Computed values

BaPdAl2O5 (Ama2)
functional: DFT-r2SCAN
magnetic moment: 0.00 Bohr magnetons per atom